When a Bi substitutional on Mg (BiMg) in magnesium oxide (defects of charge +3 at 1 × 10²⁰ cm⁻³, no scattering by free electrons or holes) is calculated with HSE06 (partly with r²SCAN force constants) + T-matrix and Boltzmann transport (remark: the same calculation in r2SCAN missed its lab check on dopants that give free carriers), the average phonon-defect scattering rate at 2 THz due to the mass difference only is 16 ns⁻¹, the average phonon-defect scattering rate at 3 THz due to the mass difference only is 710 ns⁻¹, the average phonon-defect scattering rate at 4 THz due to the mass difference only is 140 ns⁻¹, the average phonon-defect scattering rate at 6 THz due to the mass difference only is 44 ns⁻¹, the average phonon-defect scattering rate at 8 THz due to the mass difference only is 26 ns⁻¹ and the average phonon-defect scattering rate at 12 THz due to the mass difference only is 22 ns⁻¹.
We ran r²SCAN on HSE06 geometries on interstitial Ru in alpha-Al2O3 (space group R-3c) (charge +3, spin 1/2, about C1 symmetry, nucleus: O with 3 Al at 1.86 to 2.11 Å and 1 Ru at 1.93 Å, 1.93 Å from the atom with the most spin) (remark: in a test radical the isotropic part was over 25% off the all-electron value) and found that its isotropic hyperfine parameter a for ¹⁷O is -9.58 MHz and its anisotropic part b of the ¹⁷O hyperfine interaction (A∥ = a_iso + 2b) is -11.7 MHz.
When interstitial N in zinc-blende GaAs (space group F-43m) (net spin 0 μB at charge +1 and 1 μB at charge 0, in a metastable form at charge +1) is calculated with hybrid DFT (HSE06) (remark: such barriers missed their lab check, and real ones can be far lower), the classical barrier to electron trapping by the defect in charge state +1, from configuration-coordinate curves is 2.37 eV, the classical hole-capture energy barrier from the crossing of the configuration-coordinate curves, initial charge 0 is 0.02 eV and the hole capture barrier from Marcus theory (initial charge state 0) is 0.02 eV.
When a Zn atom (bonded to 5 O; 2.48 Å from the defect) at interstitial H (charge +1; as a hydroxyl; nearest metals Zn at 2.5 Å, In at 2.7 Å, Zn at 2.7 Å, In at 2.8 Å and Ga at 3.1 Å) in amorphous In-Ga-Zn-O (In:Ga:Zn = 2:3:1) is calculated with HSE06 on r²SCAN geometries (remark: such values missed their lab check; a learned potential made the glass; includes a lasting rearrangement of the glass), the ⁶⁷Zn quadrupolar coupling constant C_Q is 12.2 MHz.
We ran r²SCAN on HSE06 geometries on a W–Y defect pair (WHf–YHf) in monoclinic hafnium oxide (charge -1, spin 1, about C1 symmetry, nucleus: Hf with 7 O at 2.00 to 2.29 Å, 3.4 Å from the atom with the most spin) and found that its atomic spin population (Voronoi partitioning) is 0.014 electrons.
When an O atom (bonded to 3 Hf at 2.02 to 2.22 Å; 2.2 Å from the defect's centre; 3.1 Å into the monoclinic HfO2 from the interface) at an O vacancy (charge +2; 2.5 Å into the monoclinic HfO2 from the interface) in a stack of monoclinic-phase (001) HfO2 on top of a-SiO2 is calculated with HSE06 ΔSCF (remark: atoms' shifts narrowly missed their lab check; one small model of the interface), the E_B(O 1s, with defect) − E_B(O 1s, same atom without defect) is 0.95 eV.
When the etch step (*Si)GeCl3 + *Si-Cl → *Si-*Si + GeCl4(g), where the two that stay were already bonded before the step (GeCl4 leaving, with a neighbour's Cl; once the site has reacted with 2 Cl2; Ge in place of the reacting Si atom) on dimer-reconstructed Si(100)-(2×1) surface with each dimer atom capped by one Cl (1.18 nm² surface cell) is calculated with rev-vdW-DF2//r²SCAN+rVV10 (remark: not checked against measurements; includes the strain of a crowded layer; the atom is taken from another neighbour than the equation's), the reaction energy (to separated products), optimal site found is -0.32 eV.
When the reaction H2O(g) + Cl* → OH* + HCl(g) (exchange with a surface group; the molecule's H atom bonds to the surface group's Cl atom, and the rest of the molecule stays on the surface) at a surface Al atom on AlN(11-20), otherwise clean (H* on a neighboring N, 1.07 nm² periodic cell) is calculated with r²SCAN+rVV10 (remark: not checked against measurements), the E_ads before reaction (negative = bound) is -2.14 eV and the ΔE from infinitely separated reactants to infinitely separated products is 0.41 eV.